compound; symmetry; system; method; remark; result
stannite Cu2HgSiTe4; -; -; HSE06; -; calculated energy band gap 0.85 eV
CdGe2O5; No. 2; -; r²SCAN+rVV10; -; bulk modulus B0 150 GPa
Mo3Fe3C; No. 227; -; r²SCAN; -; E_form of the lowest-energy stoichiometric antisite pair 0.93 eV
Mn2CrO4; No. 15; -; HSE06; -; ΔEf -2.13 eV per atom
In4Se3S2; No. 156; -; r²SCAN+rVV10; -; "shear modulus G 16 GPa; elastic modulus (E) 42 GPa"
alpha-Sr2P2O7; -; -; r²SCAN+rVV10; -; "stabilisation energy of the self-trapped hole relative to the delocalised hole 0.826 eV; depth of the hole polaron level 2.27 eV"
Y2Zn2Te; No. 187; -; r²SCAN; -; "D_calc 5.94 g/cc; ΔE vs. competing phases 0 meV/atom; cohesive energy 3.59 eV per atom; DOS at the Fermi level 0.58 per eV per atom"
Mn3Co4Ga; Imm2; elements: metals; r²SCAN; -; E_form of the lowest-energy stoichiometric antisite pair -1.09 eV
Ba3Ag2S4; No. 12; -; a search for surface states (r²SCAN+rVV10); may differ on a face or cut of like energy; "calculated intrusion of empty surface bands into the bulk gap 0.00 eV; calculated energy by which filled surface states extend into the bandgap 0.41 eV; calculated combined extension of occupied and unoccupied surface states into the gap 0.41 eV"
Ag2CdSiTe4; No. 82; -; r²SCAN; -; r2SCAN high-frequency relative permittivity 9.08
Nb2AuAl3 (10-13); No. 194; -; r²SCAN; -; γ_surf 2.13 J/m^2
YbPd3B; Pm-3m; -; r²SCAN+rVV10; -; "D_calc 10.84 g/cc; ΔE vs. competing phases 155 meV/atom; cohesive energy 4.98 eV per atom; DOS at the Fermi level 1.55 per eV per atom"
Y3PdSi2; No. 62; -; r²SCAN; -; "shear modulus G 45 GPa; elastic modulus (E) 114 GPa"
LaAsO4; I41/a; (001) surface; r²SCAN; -; γ_surf 0.78 J/m^2
CuMn31N32; No. 139; -; r²SCAN; -; "D_calc 6.27 g/cc; ΔE vs. competing phases 19 meV/atom; cohesive energy 4.57 eV per atom; DOS at the Fermi level 0.27 per eV per atom"
Ba5V5O14; No. 164; -; r²SCAN; -; ΔEf -2.98 eV per atom
CePtCuGe2; P4/nmm; -; r²SCAN+rVV10; -; V/N 18.2 Å³ per atom
Co8ScO4(PO4)3F4; P1; -; r²SCAN+U; -; "shear modulus G 37 GPa; elastic modulus (E) 99 GPa"
Ag3Al; No. 59; -; r²SCAN; -; V/N 16.6 Å³ per atom
scheelite-type AgTcO4; -; -; r²SCAN; -; "shear modulus G 14 GPa; elastic modulus (E) 37 GPa"
pyrite-type MgTe2; Pa-3; (100) surface; DD-RSH-CAM, as a correction to r²SCAN; -; "DD-RSH-CAM electron affinity 3.54 eV; ionisation potential of the most stable crystal face calculated with DD-RSH-CAM 5.56 eV"
HgSb4Te7 (0001); No. 164; -; the study of adsorption in HSE06+D4 (starting from r²SCAN+D4's structures); on one of two sides that nearly tie; CO adsorption energy (HSE06+D4) -0.10 eV
6H-perovskite Ba3YRu2O9; -; -; r²SCAN; -; "shear modulus G 56 GPa; elastic modulus (E) 147 GPa"
Ni5Zn2Si (001); No. 139; nonmagnetic calculation; r²SCAN; -; E_vac − EF 4.12 eV